{"formula": "HfO2", "sg": "Pca21", "case": "Si on Hf's site next to interstitial O, charge +1, C1 symmetry, local vibrational mode: the only one, mainly a stretch of O-O", "xc": "HSE06 at r2SCAN's lattice", "remark": "its lab check passed, but had no case like this", "ω_harm [1/cm]": 1286}
{"formula": "near-surface N out-diffusion in Mo(111)", "case": "N_sub → N_ads between lowest-energy sites, starting depth ≤ 2.15 Å, weakest-bound of 5 adatoms per cell (9.7 nm⁻²), the rest coadsorbed", "xc": "BEEF-vdW + harmonic transition-state theory on rescaled rev-vdW-DF2 geometries and vibrations", "remark": "not checked against measurements; the layer reconstructs the surface, and other reconstructions may be lower; metastable, as a structure with one of the layer's atoms under the surface lies lower; a whole plane shifted sideways, so it may depend on the slab's size; rough, as the saddle is mainly a motion of other atoms; the saddle leads to a state with another adatom moved", "log₁₀[k(200 °C)/s⁻¹]": 1.1, "log₁₀[k(300 °C)/s⁻¹]": 3.2, "log₁₀[k(400 °C)/s⁻¹]": 4.7}
{"formula": "(111) face of bare iridium", "case": "ordered monolayer of the amine C6H7N (R-NH2 → RNH2*, R = phenyl), molecules packed at 3.93 per nm², 2 to a cell", "xc": "rev-vdW-DF2", "⟨N_bonds⟩ (molecule–surface) [per molecule]": 1, "average N–Ir bond length (molecule–surface) [Å]": 2.25}
{"formula": "Si(100)-(2×1), with one F on each dimer atom", "case": "etch step (*Si)2SiF2 + Cl2(g) → (*Si)SiClF2 + *SiCl (Cl2 breaking the Si-Si back bond; once the site has reacted with 1 F2), 1.18 nm² cell", "xc": "HSE06-D3(BJ)//r2SCAN+rVV10 with a ωB97M-V cluster correction", "remark": "not checked against measurements; the molecule's second half may instead land elsewhere or escape", "E_rxn (product minus isolated reactants) [eV]": -2.66}